r2SCAN predicts that CoPtV2Si4 (Pm) (remark: doubtful: it relaxed to a cell whose proportions differ from the given one's by over 8%) has a density of states N(E) averaged over approximately EF ± 0.2 eV of 0.397 states/eV per atom, a spin polarisation of the electronic states near the Fermi level of 18.95 % and a maximum spin magnetic moment on a single atom of 0.819 Bohr magnetons.
WC gives SrScAg2Ga2 (P-3m1) a density of states N(E) averaged over approximately EF ± 0.2 eV of 0.526 states/eV per atom.
TM gives Sc3Ru2Ga (P4/mmm) (biaxially strained by +2% in the (001) plane, cell otherwise fixed) a density of states N(E) averaged over approximately EF ± 0.2 eV of 0.500 states/eV per atom, an energy relative to the unstrained structure of 12.07 meV per atom and a mean biaxial stress (tension positive) of 5.572 GPa.
PBEsol predicts that ε-Ag3Sn (Pmmn) has a density of states N(E) averaged over approximately EF ± 0.2 eV of 0.281 states/eV per atom.
PBEsol+SOC predicts that BiTiO3 (P63/mmc) (on the lattice of GdTiO3) has a density of states N(E) averaged over approximately EF ± 0.2 eV of 0.541 states/eV per atom.
M11-L gives TiCo2NiSi5 (P3m1) a density of states N(E) averaged over approximately EF ± 0.2 eV of 0.395 states/eV per atom.
PBEsol predicts that Ce2CuRuSi2 (P-4m2) ((001) plane strained biaxially by -1.5%) (remark: doubtful) has a density of states N(E) averaged over approximately EF ± 0.2 eV of 2.257 states/eV per atom.
PBEsol predicts that MnAgCuAl (F-43m) ((001) plane strained biaxially by +1%) has a density of states N(E) averaged over approximately EF ± 0.2 eV of 0.342 states/eV per atom, an average Fermi velocity of 7.635 10⁵ m/s, a spin polarisation of the electronic states near the Fermi level of -8.12 %, a maximum spin magnetic moment on a single atom of 3.536 Bohr magnetons, a spin-orbit-induced magnetic anisotropy energy (positive for an easy axis) of 0.003 meV per atom and a MAE density (easy axis if positive) of 0.030 MJ/m³.
PBEsol predicts that ditantalum carbide (Ta2C) (I4/mcm) (cell parameters taken from Mn2C) has a density of states N(E) averaged over approximately EF ± 0.2 eV of 0.254 states/eV per atom.
LDA predicts that NiAl2S4 (C2/m) (on the lattice of NiCr2S4) has a density of states N(E) averaged over approximately EF ± 0.2 eV of 0.418 states/eV per atom.
HSE06 gives AgCu2Sn4 (C2/m) a density of states N(E) averaged over approximately EF ± 0.2 eV of 0.349 states/eV per atom, a G_VRH of 20.92 GPa, a Young's modulus (Voigt–Reuss–Hill average) of 57.02 GPa, a Voigt-Reuss-Hill Poisson ratio ν_VRH of 0.363, a longitudinal sound speed in the polycrystalline material of 3.506 km s⁻¹ and a S-wave velocity of the polycrystalline material of 1.626 km s⁻¹.
r2SCAN-L gives CuIn2Bi (R3m) ((0001) plane strained biaxially by +2.4%) a density of states N(E) averaged over approximately EF ± 0.2 eV of 0.407 states/eV per atom and an average Fermi velocity of 9.321 10⁵ m/s.
LDA predicts that BaPdSiGe2 (I4mm) has a density of states N(E) averaged over approximately EF ± 0.2 eV of 0.390 states/eV per atom.
HSE06 gives K2TaBr6 (Fm-3m) (+1.2% uniaxial strain along [110]) (remark: doubtful: the cell isn't fully relaxed) a density of states N(E) averaged over approximately EF ± 0.2 eV of 0.538 states/eV per atom, an energy relative to the unstrained structure of -3.704 meV per atom and a uniaxial normal stress (compression negative) of 0.480 GPa.
HSE06 predicts that lanthanum monoantimonide (LaSb) (Pm-3m) (cell parameters taken from LaAs) has a density of states N(E) averaged over approximately EF ± 0.2 eV of 0.501 states/eV per atom and an average Fermi velocity of 4.966 10⁵ m/s.
r2SCAN+D3(BJ)-ATM predicts that LiCa2RuO6 (I4/m) (under uniaxial strain of +1.6% in the [110] direction) has a density of states N(E) averaged over approximately EF ± 0.2 eV of 0.319 states/eV per atom, a spin polarisation of the electronic states near the Fermi level of 98.11 % and a maximum spin magnetic moment on a single atom of 0.628 Bohr magnetons.
r2SCAN gives Cs2KAgF6 (Fm-3m) (remark: doubtful: the average over energy may be far from the value at the Fermi level itself, and can even change the other way) a density of states N(E) averaged over approximately EF ± 0.2 eV of 1.046 states/eV per atom.
r2SCAN predicts that MgPd5Al4 (P4/mmm) ((100) plane strained biaxially by -1%) has a density of states N(E) averaged over approximately EF ± 0.2 eV of 0.323 states/eV per atom and a mean biaxial stress (tension positive) of -1.517 GPa.
WC gives CaTcF6 (Fm-3m) (remark: doubtful: the average over energy may be far from the value at the Fermi level itself, and can even change the other way) a density of states N(E) averaged over approximately EF ± 0.2 eV of 1.876 states/eV per atom.
WC gives BaIrGa2 (Cmcm) (remark: doubtful) a density of states N(E) averaged over approximately EF ± 0.2 eV of 0.515 states/eV per atom.
HSE06 predicts that SrMg2Hg6 (Immm) (+2.4% biaxial strain in the (001) plane) has a density of states N(E) averaged over approximately EF ± 0.2 eV of 0.302 states/eV per atom and a mean biaxial stress (tension positive) of 1.272 GPa.
vdW-DF-cx gives Ca2Pt2GaSn3 (Cm) (P = 0.5 GPa) a density of states N(E) averaged over approximately EF ± 0.2 eV of 0.336 states/eV per atom.
TASK gives CoMo2Ru3 (P-6m2) (cell parameters taken from WMo2Ru3) a density of states N(E) averaged over approximately EF ± 0.2 eV of 0.872 states/eV per atom, a spin polarisation of the electronic states near the Fermi level of -19.09 % and a maximum spin magnetic moment on a single atom of 2.117 Bohr magnetons.
LDA gives HfV2C2 (R-3m) a density of states N(E) averaged over approximately EF ± 0.2 eV of 0.441 states/eV per atom.